DFT results

We ran r2SCAN on Mg6PdAu2 in P-3m1 and found that its elastic constant (C11) is 123 GPa, its elastic constant (C12) is 59.6 GPa, its elastic constant (C13) is 27.9 GPa, its elastic constant (C33) is 129 GPa, its elastic constant (C44) is 18.1 GPa and its elastic constant (C14) is -12.6 GPa. When SrHgSn in P63mc is calculated with r2SCAN, the elastic constant (C11) is 90.6 GPa, the elastic constant (C12) is 35.3 GPa, the elastic constant (C13) is 29.5 GPa, the elastic constant (C33) is 29.4 GPa and the elastic constant (C44) is 34.6 GPa. When Er2ScIn3Te6 in C2/m is calculated with HSE06 (remark: 4f levels left out), the calculated band gap is 0.0 eV. When K3AuH4 in Pmmn is calculated with r2SCAN, the electron mass (along b) is 0.51 m_e, the electron mass (along a) is 0.56 m_e and the electron mass (along c) is 0.58 m_e. We ran r²SCAN+rVV10 on C2H2BrN3Zn in P21/c and found that its electron mass within layers is 4.3 m_e, its electron density of states mass is 5.2 m_e, its effective density of conduction states at 300 K is 2.9e+20 per cm³, its distance to the next conduction band is 0.00 eV, its hole mass is 10 m_e and its hole mass within layers is 9.9 m_e. We ran r2SCAN on Sr4Bi2O9 in P21/c and found that its volume is 15 Å³ per atom. When SrAcVO4 in I4mm is calculated with HSE06, the calculated least direct gap is 2.07 eV and the calculated band gap with spin-orbit coupling is 2.07 eV. We ran r2SCAN on KCr5Se8 in C2/m and found that its mean Bader charge (K) is 0.85 e, its mean Bader charge (Cr) is 1.26 e and its mean Bader charge (Se) is -0.89 e.